LDA run on ScPtPdIn [F-43m] finished: electronic DOS in a window of about ±0.2 eV centered on the Fermi energy = 0.482 states/eV per atom, Fermi velocity averaged over the Fermi surface = 6.611 10⁵ m/s
PET-OMat-S (machine-learned potential) run on lithium fluoride, +1.6% biaxial strain in the (110) plane, other dimensions held finished: strain energy per atom = 2.028 meV per atom, mean in-plane stress (negative in compression) = 2.456 GPa
PBEsol run on Li2V2Se5S [P1] (remark: doubtful: it relaxed to a cell whose proportions differ from the given one's by over 8%) finished: hole effective mass (harmonic mean over directions) = 1.145 m0, Hill shear modulus = 5.26 GPa, Hill Young's modulus EH = 14.50 GPa, ω_max(Γ) of the simulation cell = 537.2 1/cm, mixing energy relative to LiVSe3 and LiVS3 in the Cm structure = 5.139 meV per atom, Hill-averaged Poisson ratio = 0.377
HSEsol run on Co2SnGe2 [P-3m1] finished: V/N = 14.5 Å3/atom
HSE06 run on SrMg3SnN4 [Cm] finished: calculated energy gap = 2.10 eV
HSE06 run on Zr4TiMoN6 [P3m1] finished: electronic DOS in a window of about ±0.4 eV centered on the Fermi energy = 0.355 states/eV per atom
r²SCAN+rVV10 run on B3N2P [R32] finished: hole effective mass (harmonic mean over directions) = 0.855 m0
r²SCAN run on Hf2Ti2O [P4/mmm], +1% uniaxial strain along [110] finished: lattice parameter a = 4.277 angstrom, lattice constant c = 4.423 angstrom, density = 9.620 g/cm^3, nearest-neighbor distance averaged over all atoms = 2.327 angstrom, minimum distance from Ti to its nearest neighbors = 2.139 angstrom, distance from titanium to the furthest atom in its first coordination sphere = 2.139 angstrom
PET-OMAD-S (machine-learned potential) run on CdHgZn2S4 [P-42m] (remark: without LO-TO splitting) finished: highest-frequency Γ mode without LO–TO splitting = 302 1/cm
HSE06 run on anti-ThCr2Si2-type La2BiO2, +2.25% shear strain between [001] and [100] finished: lowest zone-centre optic mode frequency (negative when imaginary) = 55.81 1/cm
RPA@r²SCAN run on Ba2PtSe [P4/mmm] finished: formation energy = -1.54 eV atom⁻¹
HSE06 run on SrBi2HfO6 [R3], at 3 GPa (remark: without LO-TO splitting) finished: highest-frequency Γ mode without LO–TO splitting = 649 1/cm
PBEsol run on Zr3W [Immm] finished: V/N = 20.3 Å3/atom
r²SCAN run on TiAuAl [I4mm] finished: density = 9.309 g/cm^3, nearest-neighbor distance averaged over all atoms = 2.747 angstrom, lattice parameter a = 2.941 angstrom, lattice constant c = 11.21 angstrom, mean bond length between the Ti site and its 12 nearest neighbours = 2.865 angstrom
vdW-DF-cx run on ZrTiTa2Si2 [P4mm] finished: electronic DOS in a window of about ±0.2 eV centered on the Fermi energy = 0.472 states/eV per atom
r²SCAN run on Fe2BiSbO8 [Immm], +0.8% uniaxial strain along [100] finished: V/N = 11.6 Å3/atom